DFT results

r2SCAN+rVV10 predicts that P63/mmc Ru(10-10) on P63/mmc SrAgP(10-12), fit 2 (remark: this method failed a lab check: work of separation) has a work of separation of 2.85 J/m².
r2SCAN+rVV10 gives Pt(111) grown on AlAsO4(0001) (remark: this method failed a lab check: work of separation) a work of separation of 0.844 J/m².
HSE06 + spin-orbit coupling predicts that the junction between InAs and In0.9375Al0.0625As0.8125P0.1875, pseudomorphic on InAs(110) has an electron barrier from the first layer into the second of 0.106 eV, a hole barrier from the first layer into the second of 0.0718 eV, a computed first layer's gap of 0.300 eV and a computed second layer's gap of 0.477 eV.
r2SCAN+rVV10 predicts that Fe(100) grown on HfC(100) has a work of separation of 2.47 J/m², a shortest distance across of 2.04 Å and a contact potential of -0.428 eV.
r2SCAN+rVV10 with HSE06 band edges predicts that As(0001)/1L ZrSe2 (remark: this method failed a lab check: a barrier's change between two contacts, against spectra) has an electron barrier of 0.236 eV and a hole barrier of 0.806 eV.
r2SCAN+rVV10 gives ZrW2(110) grown on AlGaN2(100) [wurtzite (11-20)] (remark: this method failed a lab check: work of separation) a work of separation of 3.27 J/m².
r2SCAN+rVV10 predicts that Li(100) grown on Ni3Si(100), fit 4 has a work of separation of 2.73 J/m², a shortest distance across of 2.45 Å and a contact potential of -1.95 eV.
r2SCAN+rVV10 with HSE06 band edges gives a MgPdF6(01-12)/SrSi6N8(010) heterostructure a valence offset (film less substrate) of -2.86 eV and a conduction offset (film less substrate) of -3.06 eV.